Computed values

NiNbS2 in P2_1/c / r2SCAN+rVV10 / 400–700 nm absorption cross section per volume of a sphere in water in the small-particle limit: 12 μm²/μm³ / 700–1350 nm absorption cross section per volume of a sphere in water in the small-particle limit: 4.5 μm²/μm³